- amorphous InGaZnO4 (cooled at 270 K/ps), Ga atom (bonded to 4 O; to 5 O without the defect; 2.96 Å from the defect) at an O vacancy with one H 3.6 Å away (charge -1; as H on metal; the missing O was bonded to 2 In and 1 Ga; the metals nearest to the vacant site are Zn at 1.5 Å, In at 1.9 Å, Zn at 2.1 Å, Zn at 2.6 Å and Ga at 3.0 Å): r2SCAN (remark: such values missed their lab check; a learned potential made the glass; metals trap two of the electrons, and in HSE06 such forms are almost never as stable as charge +1; includes a lasting rearrangement of the glass) C_Q(⁷¹Ga) 13.9 MHz, asymmetry parameter of the nuclear quadrupole interaction 0.83
- amorphous Ga-Zn mixed oxide with a molar Ga-to-Zn ratio of 5:1, Ga atom (bonded to 4 O; 3.77 Å from the defect) at interstitial H (charge +1; as a hydroxyl; nearest metals Ga at 2.4 Å, Ga at 2.5 Å, Ga at 2.7 Å, Ga at 3.1 Å and Ga at 3.4 Å): LAK on r2SCAN geometries (remark: such values missed their lab check; a learned potential made the glass; includes a lasting rearrangement of the glass) C_Q(⁷¹Ga) 13.3 MHz
- a-Ga$_{2}$O$_{3}$, Ga atom (bonded to 4 O; 3.66 Å from the defect) at an O vacancy (charge +2; the missing O was bonded to 2 Ga; nearest metals Ga at 2.5 Å, Ga at 2.9 Å, Ga at 3.2 Å, Ga at 3.4 Å and Ga at 3.6 Å): r2SCAN (remark: such values missed their lab check; a learned potential made the glass; includes a lasting rearrangement of the glass) C_Q(⁷¹Ga) 14.8 MHz, asymmetry parameter of the nuclear quadrupole interaction 0.82
- amorphous indium gallium zinc oxide with an atomic ratio of In:Ga:Zn = 1:3:2, Ga atom (bonded to 4 O; 3.13 Å from the defect) at an O vacancy holding two H (charge +2; as one H on metal and a hydroxyl; the missing O was bonded to 1 Ga and 3 Zn; nearest metals Zn at 1.8 Å, Zn at 1.9 Å, Ga at 2.2 Å, Zn at 2.9 Å and Ga at 3.3 Å): LAK on r2SCAN geometries (remark: such values missed their lab check; a learned potential made the glass) C_Q(⁷¹Ga) -19.9 MHz
- amorphous In-Ga mixed oxide with a molar In-to-Ga ratio of 1:5, Ga atom (bonded to 5 O; to 4 O without the defect; 3.76 Å from the defect) at an O vacancy (charge 0; the missing O was bonded to 3 Ga; nearest metals Ga at 1.4 Å, Ga at 1.7 Å, Ga at 2.1 Å, Ga at 3.1 Å and Ga at 3.6 Å): r2SCAN (remark: such values missed their lab check; a learned potential made the glass) C_Q(⁷¹Ga) -16.1 MHz, asymmetry parameter of the nuclear quadrupole interaction 0.78
- amorphous In-Ga mixed oxide with a molar In-to-Ga ratio of 1:2, Ga atom (bonded to 4 O; 3.93 Å from the defect) at an O vacancy holding one H (charge -1; as H on metal; the missing O was bonded to 1 In and 2 Ga; nearest metals Ga at 1.5 Å, In at 1.6 Å, Ga at 2.3 Å, Ga at 3.3 Å and In at 3.4 Å): LAK on r2SCAN geometries (remark: such values missed their lab check; a learned potential made the glass; metals trap two of the electrons, and in HSE06 such forms are almost never as stable as charge +1) C_Q(⁷¹Ga) -14.2 MHz
- amorphous Ga-Zn mixed oxide with a molar Ga-to-Zn ratio of 2:1, Ga atom (bonded to 4 O at 1.83 to 1.89 Å) (the lower in coupling of 2 such), melt-quench model no. 3, without defects: HSE06 on r2SCAN geometries (remark: such values missed their lab check; a learned potential made the glass; the sign means little, as η is near 1) C_Q(⁷¹Ga) -13.3 MHz
- amorphous indium gallium zinc oxide with an atomic ratio of In:Ga:Zn = 1:4:1, Ga atom (bonded to 4 O; 3.94 Å from the defect) at interstitial H (charge +1; as a hydroxyl; nearest metals Ga at 2.4 Å, In at 2.7 Å, Ga at 3.0 Å, Zn at 3.1 Å and Ga at 3.4 Å): LAK on r2SCAN geometries (remark: such values missed their lab check; a learned potential made the glass) C_Q(⁷¹Ga) 17.2 MHz
- amorphous In-Ga mixed oxide with a molar In-to-Ga ratio of 3:1, Ga atom (bonded to 4 O; to 5 O without the defect; 2.38 Å from the defect) at an O vacancy holding one H (charge +1; as H on metal; the missing O was bonded to 2 In and 2 Ga; nearest metals Ga at 1.9 Å, In at 2.3 Å, Ga at 2.4 Å, In at 2.5 Å and Ga at 3.4 Å): r2SCAN (remark: such values missed their lab check; a learned potential made the glass; the structure isn't a minimum in HSE06; includes a lasting rearrangement of the glass) C_Q(⁷¹Ga) 16.5 MHz, asymmetry parameter of the nuclear quadrupole interaction 0.52
- amorphous indium gallium zinc oxide with an atomic ratio of In:Ga:Zn = 1:2:1, Ga atom (bonded to 4 O; 3.28 Å from the defect) at interstitial H (charge -1; as a hydroxyl; nearest metals In at 2.7 Å, In at 2.9 Å, Ga at 3.1 Å, Ga at 3.2 Å and In at 3.2 Å): r2SCAN (remark: such values missed their lab check; a learned potential made the glass; metals trap two of the electrons, and in HSE06 such forms are almost never as stable as charge +1; includes a lasting rearrangement of the glass) C_Q(⁷¹Ga) 5.3 MHz, asymmetry parameter of the nuclear quadrupole interaction 0.76
- amorphous indium gallium zinc oxide with an atomic ratio of In:Ga:Zn = 4:1:1, Ga atom (bonded to 4 O at 1.85 to 1.93 Å), melt-quench model no. 6, without defects: HSE06 on r2SCAN geometries (remark: such values missed their lab check; a learned potential made the glass; the sign means little, as η is near 1) C_Q(⁷¹Ga) 16.5 MHz
- amorphous indium gallium zinc oxide with an atomic ratio of In:Ga:Zn = 2:3:1, Ga atom (neighbours O at 1.81, 1.85, 1.85 and 1.94 Å; nearest metal In at 3.05 Å; 2.7 Å from the defect) at interstitial H (charge +1; as a hydroxyl; nearest metals Ga at 2.5 Å, In at 2.6 Å, Ga at 2.7 Å, In at 2.9 Å and Ga at 2.9 Å): LAK on r2SCAN geometries (remark: such values missed their lab check; a learned potential made the glass) C_Q(⁷¹Ga) 19.0 MHz, asymmetry parameter of the nuclear quadrupole interaction 0.48
- amorphous indium gallium zinc oxide with an atomic ratio of In:Ga:Zn = 1:3:6, Ga atom (bonded to 4 O; 2.40 Å from the defect) at interstitial H (charge -1; as a hydroxyl; nearest metals Zn at 2.4 Å, Ga at 2.4 Å, Zn at 2.5 Å, Zn at 2.6 Å and Ga at 2.6 Å): HSE06 on r2SCAN geometries (remark: such values missed their lab check; a learned potential made the glass; metals trap two of the electrons, and in HSE06 such forms are almost never as stable as charge +1; includes a lasting rearrangement of the glass) C_Q(⁷¹Ga) -14.0 MHz
- amorphous Ga-Zn mixed oxide with a molar Ga-to-Zn ratio of 1:1, Ga atom (bonded to 4 O; 3.55 Å from the defect) at an O vacancy holding one H (charge -1; as H on metal; the missing O was bonded to 2 Ga and 1 Zn; nearest metals Ga at 1.7 Å, Ga at 2.0 Å, Zn at 2.2 Å, Ga at 3.6 Å and Ga at 3.6 Å): HSE06 on r2SCAN geometries (remark: such values missed their lab check; a learned potential made the glass; metals trap two of the electrons) C_Q(⁷¹Ga) -22.7 MHz
- amorphous In-Ga mixed oxide with a molar In-to-Ga ratio of 1:1, Ga atom (bonded to 5 O at 1.84 to 2.04 Å), melt-quench model no. 7, without defects: r2SCAN (remark: such values missed their lab check; a learned potential made the glass) C_Q(⁷¹Ga) 7.4 MHz, asymmetry parameter of the nuclear quadrupole interaction 0.11
- amorphous In-Ga oxide (In:Ga = 2:1), Ga atom (with a share of the trapped electrons; neighbours O at 1.86, 1.91 and 1.98 Å; nearest metal In at 2.62 Å; 2.75 Å from the defect) at an O vacancy holding one H (charge -1; as H on metal; the missing O was bonded to 2 In and 1 Ga; nearest metals In at 1.9 Å, In at 2.0 Å, Ga at 2.8 Å, In at 3.4 Å and In at 3.4 Å): r2SCAN (remark: such values missed their lab check; a learned potential made the glass; it may ionize in a larger cell; metals trap two of the electrons, and in HSE06 such forms are almost never as stable as charge +1; includes a lasting rearrangement of the glass) C_Q(⁷¹Ga) 29.9 MHz, asymmetry parameter of the nuclear quadrupole interaction 0.59
- amorphous indium gallium zinc oxide with an atomic ratio of In:Ga:Zn = 2:1:2, Ga atom (bonded to 4 O; 3.69 Å from the defect) at interstitial H (charge +1; as a hydroxyl; nearest metals Ga at 2.4 Å, Zn at 2.4 Å, Ga at 2.9 Å, Zn at 3.0 Å and In at 3.3 Å): HSE06 on r2SCAN geometries (remark: such values missed their lab check; a learned potential made the glass) C_Q(⁷¹Ga) -15.5 MHz
- amorphous Ga-Zn mixed oxide with a molar Ga-to-Zn ratio of 1:2, Ga atom (neighbours O at 1.84, 1.87 and 1.92 Å; H at 1.54 Å; nearest metal Ga at 3.06 Å; 1.54 Å from the defect) at an O vacancy holding two H (charge 0; as two H on metals; the missing O was bonded to 1 Ga and 3 Zn; nearest metals Zn at 2.0 Å, Ga at 2.2 Å, Zn at 2.3 Å, Zn at 2.3 Å and Ga at 3.3 Å): LAK on r2SCAN geometries (remark: such values missed their lab check; a learned potential made the glass) C_Q(⁷¹Ga) -20.6 MHz, asymmetry parameter of the nuclear quadrupole interaction 0.69
- amorphous indium gallium zinc oxide with an atomic ratio of In:Ga:Zn = 3:2:1, Ga atom (bonded to 4 O; 3.36 Å from the defect) at an O vacancy holding two H (charge +2; as one H on metal and a hydroxyl; the missing O was bonded to 2 In, 1 Ga and 1 Zn; nearest metals Zn at 1.8 Å, Ga at 1.9 Å, In at 2.8 Å, In at 2.8 Å and In at 3.2 Å): LAK on r2SCAN geometries (remark: such values missed their lab check; a learned potential made the glass; the sign means little, as η is near 1) C_Q(⁷¹Ga) -18.5 MHz
- amorphous indium gallium zinc oxide with an atomic ratio of In:Ga:Zn = 2:1:3, Ga atom (bonded to 4 O at 1.84 to 1.91 Å), melt-quench model no. 6, without defects: r2SCAN (remark: such values missed their lab check; a learned potential made the glass) C_Q(⁷¹Ga) -21.3 MHz, asymmetry parameter of the nuclear quadrupole interaction 0.88